TiZr₃N₄ (titanium zirconium nitride) (space group Pmmm, No. 47); LDA (VWN); density of states within about 0.2 eV of the Fermi energy 0.354 states/eV per atom
AlBi₂Ga₃P₂ (space group Amm2, No. 38); r2SCAN meta-GGA; softest optical mode frequency at q = 0 (negative if unstable) 32.99 cm⁻¹; direction-averaged lattice contribution to the thermal conductivity at 300 K 13.03 W/(m K); isotropic average of the lattice thermal conductivity tensor at 300 K in the absence of isotopic disorder 13.13 W/(m K)
CsNaTe (cesium sodium telluride) (space group P6̄m2, No. 187); AM05; mh* (harmonic average over directions) 0.712 m_0
intermetallic Mo₃Rh (space group Pm3̄n, No. 223); SevenNet-0 (machine-learned potential); volume per atom 15.5 Å^3/atom
intermetallic PdAg₃ (space group P6₃/mmc, No. 194); PET-OMAD-S (machine-learned potential); formation enthalpy -0.03 eV/atom
Ag₃PSe₄ (space group Pmn2₁, No. 31); r2SCAN meta-GGA (remark: without LO-TO splitting); ω_max(Γ) 418 cm⁻¹
HfTaB4 (space group P6/mmm), on the lattice of HfZrB4; r2SCAN meta-GGA; density of states within about 0.2 eV of the Fermi energy 0.233 states/eV per atom; free-carrier plasma energy averaged over all directions 7.036 eV; basal-plane Drude plasma energy ħω_p 7.134 eV; ωp ∥ c 6.837 eV; directionally averaged resistivity–mean free path product 9.229 10⁻¹⁶ Ω m²; (ρλ)_ab 8.945 10⁻¹⁶ Ω m²
intermetallic SrMgIn₂ (space group Fm3̄m, No. 225); DFT-LDA; softest optical mode frequency at q = 0 (negative if unstable) 78.73 cm⁻¹
ZnN₆ (zinc nitride) (space group C2, No. 5), under biaxial strain of -0.8% in the (001) plane; DSH; calculated minimum direct band gap 6.805 eV
HfSSe₇Sn₃ (space group P3m1, No. 156); r2SCAN+D3(BJ) (remark: without LO-TO splitting); ω_max(Γ) 319 cm⁻¹
Cd4SbAsI2 (space group I-4); DFT-LDA; volume per atom 34.0 Å^3/atom
BaCaAuSb (barium calcium gold antimonide) (space group F4̄3m, No. 216); r2SCAN meta-GGA (remark: without LO-TO splitting); ω_max(Γ) 129 cm⁻¹
Zr₄Nb₄Sn₃Ge (zirconium niobium tin germanide) (space group Amm2, No. 38); r2SCAN meta-GGA; density of states within about 0.4 eV of the Fermi energy 0.559 states/eV per atom; highest phonon frequency at q = 0 for the cell used in the calculation 256.7 cm⁻¹
NaLiGa₂Te₄ (sodium lithium gallium telluride) (space group I4̄, No. 82); r2SCAN+D3(BJ); static k value 8.9
Al₄N₂PSb (space group Pm, No. 6), uniaxial strain ε = +1% along [001]; HSE12; calculated bandgap 0.00 eV
Sr₂CuO₃ (strontium copper oxide) (space group Immm, No. 71); PET-MAD-S 1.6 (machine-learned potential) (remark: without LO-TO splitting); ω_max(Γ) 520 cm⁻¹